compound & case & functional & remark & log₁₀ of the equilibrium fractional surface coverage of the undissociated molecule at 250 °C, reactions excluded \\
\hline
bare (100) face of TiN & MoOF4 adsorbed, 1.16 nm² periodic slab, gas held at 10 Pa & transition-state theory on rev-vdW-DF2//r²SCAN+rVV10 & not checked against measurements & 0.0 \\
bare Ru(0001) slab & HfCl4 adsorbed on a full inhibitor layer of ethanol (bound by EtOH → C2H5O* + ½ H2; 5.7 per nm²), less one molecule per cell,, 1.57 nm² periodic slab, gas held at 10 Pa & transition-state theory on r²SCAN+rVV10 & not checked against measurements; the inhibitors move aside, over an unknown barrier; with estimated vibrations & 0.0 \\
amorphous SiO₂ with 4.1×10¹⁴ OH/cm² & bis(tert-butylimido)bis(dimethylamido)molybdenum adsorbed on a full inhibitor layer of (dimethylamino)trimethylsilane (bound by SiMe3(NMe2) + H* → SiC3H9* + C2H7N; 2.8 per nm²), less one molecule per cell,, 1.45 nm² periodic slab, gas held at 10 Pa & transition-state theory on HSE06-D3(BJ)//r²SCAN+rVV10 & not checked against measurements; one patch of a glass that a learned potential made; the slab has a lower form; with estimated vibrations & -8.6 \\
amorphous HfO2 with 6.7 OH per nm² & hexanethiol adsorbed, 1.19 nm² cell, gas at 10 Pa & transition-state theory on rev-vdW-DF2//r²SCAN+rVV10 & not checked against measurements; one patch of a glass that a learned potential made & -4.5 \\